Calculated properties

* Y2Cd17 in R-3m, rhombohedral, spin-paired calculation: DFT (r2SCAN) crystallographic density Dx 8.24 g/cm³, E_coh 1.53 eV atom⁻¹, density of states at the Fermi level 0.283 per eV per atom
* AgSbS2 (silver antimony sulfide) in Cmc2_1, orthorhombic: r2SCAN+rVV10 crystallographic density Dx 5.22 g/cm³, signed distance to the hull of all other phases (positive above) 52 meV/atom, E_coh 3.24 eV atom⁻¹; vs observed: AgSbS2 (miargyrite, C2/c): density = 5.29 g/cm³ (X-ray density from unit cell)
* RhBO3 in P6322: DFT (r2SCAN) crystallographic density Dx 5.87 g/cm³, signed distance to the hull of all other phases (positive above) 87 meV/atom, E_coh 5.70 eV atom⁻¹
* Na2LiBaH4F in I4/mcm, tetragonal: r2SCAN+rVV10 crystallographic density Dx 2.94 g/cm³, signed distance to the hull of all other phases (positive above) 70 meV/atom, E_coh 2.84 eV atom⁻¹
* NaBe2(BO3)F2 in R32: DFT (r2SCAN) crystallographic density Dx 2.52 g/cm³, signed distance to the hull of all other phases (positive above) 24 meV/atom, E_coh 5.77 eV atom⁻¹
* Ra2Ge in Fm-3m, cubic: DFT (r2SCAN) crystallographic density Dx 6.20 g/cm³, signed distance to the hull of all other phases (positive above) 22 meV/atom, E_coh 2.72 eV atom⁻¹, density of states at the Fermi level 0.07 per eV per atom
* Zr2O(PO4)2 in Cmce: DFT (r2SCAN) crystallographic density Dx 3.73 g/cm³, signed distance to the hull of all other phases (positive above) -26 meV/atom, E_coh 6.45 eV atom⁻¹
* Be6CH4Cl12 in I-43m, cubic: r2SCAN+D3 crystallographic density Dx 1.81 g/cm³, signed distance to the hull of all other phases (positive above) 19 meV/atom